At the DFT (r2SCAN) level, an O vacancy with 2 N in place of 2 O beside it near the interface of amorphous SiO2 on amorphous InGaZnO4 (0.3 Å into the amorphous SiO2 from interface 1) (remark: one site in one model; a metastable level in HSE06; involves a charge at which two N have bonded as N2 or its anion; the defect moves or rebonds away from this site; includes a wider rearrangement of the stack; an unsure charge correction; the same calculation in HSE06 missed its lab check) shows an ε(+4/+3) − E_VBM, a-InGaZnO4 of 1.38 eV.
According to hybrid DFT (HSE06), interstitial O near the a-Al2O3/a-InGaZnO4 interface (5.0 Å into the amorphous Al2O3 from interface 2, bonded to 1 O at charge +2, bonded to 3 Al at charge -2) (remark: one site in one model; its depth differs with its charge; this method missed its lab check) has an ε(0/-2) − E_VBM, a-InGaZnO4 of 2.13 eV, a (0/-2) charge transition level below the CBM of amorphous InGaZnO4 of 0.49 eV, an ε(0/-2) − E_VBM, a-Al2O3 of 1.83 eV and a (0/-2) charge transition level below the CBM of amorphous Al2O3 of 3.61 eV.